DFT results

Q: What does r²SCAN+rVV10 give for tetraisopropoxohafnium adsorbed on a full inhibitor layer of (dimethylamino)trimethylsilane (bound by SiMe3(NMe2) → SiC5H14N* + ½ H2; 1.9 per nm²), less one molecule per cell, on bare Ru(0001) surface (surface cell area 1.57 nm²)?
A: The shortest adsorbate–surface O–Ru distance (O of the adsorbate, Ru of the surface) is 2.12 Å, the shortest adsorbate–surface Hf–Ru distance (Hf of the adsorbate, Ru of the surface) is 2.81 Å, the z(Hf, precursor) − z(top heavy atom, undisturbed layer) is -2.0 Å and the net Bader charge of the adsorbed molecule is -0.23 e.